Simulation summary

* GeSi2N4 (space group No. 6), V_N^0 center (site 1 of 8), 28-atom cell, chemical potentials of the pure elements: revPBE+D3(BJ) (remark: doubtful: it includes the strain energy of another functional's geometry) E_form 4.95 eV
* Cd2MgZn3O6 (space group No. 1): DFT (PBEsol) formation enthalpy -1.49 eV per atom
* zinc-blende GaSb (space group F-43m), (110) surface, 13.0 Å film: SCAN CBM depth below vacuum 4.13 eV; vs observed: electron affinity = 4.06 eV (single crystal, (110) face, photoelectric threshold minus gap)
* iron palladium(11-20) (space group No. 166), t_film = 9.3 Å: DFT (PBEsol) DOS near EF (about ±0.2 eV) 0.867 states/eV per atom, electron spin polarization in an energy window around EF -62.92 %, largest local spin magnetic moment μ_spin 3.018 μ_B
* In4GaBP3As3 (space group No. 8): PET-MAD-S 1.6 (machine-learned potential) isotropic shear modulus μ (Hill approximation) 36.82 GPa, VRH Young's modulus 93.75 GPa, highest zone-center phonon frequency of the computed cell 636.2 cm^-1, formation energy referenced to the Cm phases of In4Ga2P3As3 and In4B2P3As3 5.347 meV per atom, isotropic Poisson ratio (VRH) 0.273, empirically predicted hardness HV 5.560 GPa
* Hf7TaC5 (space group No. 8): MACE-MPA-0 (machine-learned potential) bulk modulus 191 GPa
* ordered Sn0.25Si0.25Ge0.5(11-20) (space group No. 156), H-passivated thin film, t = 4.1 Å: DFT-LDA film thickness t between the outermost non-hydrogen atom centers 2.080 Å, minimum interatomic distance excluding H atoms 2.383 Å
* BC8 silicon(001), H-passivated thin film, t = 6.7 Å: DFT (PBE) surface formation energy with respect to the bulk and H2 molecules 0.061 J/m2
* CoAg2Cu (space group P4mm), (110) surface, 5.8 Å film: MACE-MPA-0 (machine-learned potential) surface energy σ 1.01 J/m2
* ordered AlAs0.8Sb0.2 (space group No. 119): MACE-MPA-0 (machine-learned potential) formation enthalpy -0.41 eV per atom
* ordered PtGe0.5Si0.5(100) (space group No. 51), t_film = 9.8 Å: DFT (PBEsol) E_vac − EF 4.83 eV
* Ti3CN2 (space group P-3m1), (10-10) surface, 5.2 Å film: PET-MAD-S 1.6 (machine-learned potential) surface energy σ 3.40 J/m2
* Li2GaPTe(110) (space group No. 123), t_film = 10.2 Å: DFT (PBE) average nearest-neighbor distance ⟨dNN⟩ 2.541 Å, slab thickness between the outermost nuclei 7.877 Å, separation of the closest pair of atoms 2.393 Å
* silver bismuth tetraiodide (space group No. 74): r2SCAN meta-GGA formation enthalpy -0.59 eV per atom
* NiCu2Al3 (space group No. 10), V_Ni^0 center, 24-atom cell, chemical potentials of the pure elements: DFT (PBE) E_form 1.30 eV
* As2SSeBr2 (space group No. 11): r²SCAN+D3(BJ)-ATM cell volume per atom 25.2 A^3/atom
* Li3Cl2Br (space group No. 12), Se_Br center, 1/5 substitution: HSE06@PBE calculated largest energy gap near the Fermi level 4.109 eV, calculated energy gap between occupied and unoccupied states 1.763 eV, total spin magnetic moment of the cell 1 μ_B, largest local spin magnetic moment μ_spin 0.314 μ_B
* ordered Cd0.5Zn0.5Te(110) (space group No. 122), t_film = 6.7 Å: HSE06@PBE calculated min. direct gap 2.404 eV
* A15 Mo3Ga, V_Mo^0 center, 32-atom simulation cell, Ga-rich chemical potentials: LAK (remark: doubtful: it includes the strain energy of another functional's geometry) E_form 2.68 eV
* ordered GaP0.4As0.6 (space group No. 44): MACE-MPA-0 (machine-learned potential) θD from elastic constants 345.4 K
* Pt2CuAl2 (space group No. 156): DFT (PBE) DOS near EF (about ±0.4 eV) 0.419 states/eV per atom
* Al2SnO5 (space group No. 63): MACE-MPA-0 (machine-learned potential) θD from elastic constants 611.1 K
* ordered Ge1.5Si1.5N4 (space group No. 9): r2SCAN meta-GGA (remark: doubtful: it includes the strain energy of another functional's geometry) formation enthalpy -0.69 eV per atom
* W2Ta2S3Te4Se (space group No. 156): DFT-LDA (remark: doubtful: it includes the strain energy of another functional's geometry) formation enthalpy -0.49 eV per atom